* gaseous V(OH), name: hydroxovanadium: binary-encounter-Bethe (BEB) theory on Hartree-Fock orbitals with an ωB97M-V threshold (remark: not checked against measurements; Hartree-Fock's electronic state may differ from DFT's) electron-impact TICS at 8 eV 0.321 Å², electron-impact TICS at 10 eV 0.845 Å², electron-impact TICS at 12 eV 1.27 Å², electron-impact TICS at 15 eV 2.09 Å², electron-impact TICS at 20 eV 3.28 Å², electron-impact TICS at 30 eV 4.70 Å²
* Ga_Rh defect 0.2 Å beneath the Al/Rh-terminated (110) surface of RhAl: BEEF-vdW on rescaled rev-vdW-DF2 geometries (remark: the same calculation in rev-vdW-DF2 missed its lab check on pure metals) formation energy of substitutional Ga at the Rh site relative to GaH3(g) − 3/2 H2(g) and Rh(s) -0.29 eV, E_seg (vs. equivalent site 4.3 Å deep, negative when this site is preferred) -1.99 eV
* low-density amorphous InGaZnO4 (4.75 g/cm³), Ga atom (bonded to 4 O; 2.96 Å from the defect) at interstitial H (charge -1; as H on metal; nearest metals Zn at 1.6 Å, In at 2.1 Å, Zn at 2.1 Å, Ga at 3.0 Å and In at 3.2 Å): HSE06 on r2SCAN geometries (remark: such values missed their lab check; a learned potential made the glass; usually not the lowest form at this charge) ⁷¹Ga NMR quadrupolar coupling parameter C_Q -16.4 MHz
* adsorbed NO on bare Ni(111), molecular adsorbate, areal density 1.20 nm⁻²: vdW-DF2 shortest N_ads–Ni_surf bond distance 1.91 Å
* wurtzite ZnO with Na on 16.7% of the cation sites and Ga on 16.7% of the cation sites, stress-free, one quasi-random Zn32Na8Ga8O48 cell: HSE06 (remark: not checked against measurements) a 3.298 Å, lattice constant c 5.259 Å
* tungstenite (WS2) in No. 194, Cl–H defect pair (Cl(S)–H(i)), 2H polytype, at the measured lattice, charge 0, atom: S with 3 W at 2.38 to 2.41 Å, 3.7 Å from the defect: PBEsol ΔSCF on r2SCAN geometries (remark: such values missed their lab check, which had only other elements) change in sulfur 2p binding energy from its perfect-crystal value -0.16 eV
* surface decomposition of Mo(CH2CHCH2)* to Mo* + CH2CHCH2* over Mo(111): r2SCAN+rVV10//rev-vdW-DF2 (remark: this method puts whole depositions too far uphill) reaction energy with each species adsorbed separately 0.36 eV
* H atom elimination from PHF2 upon gas-phase electron capture to leave the PF2⁻ anion: ωB97M-V//ωB97X-D3(BJ) (remark: not checked against measurements) thermodynamic threshold (T = 0 K) 2.39 eV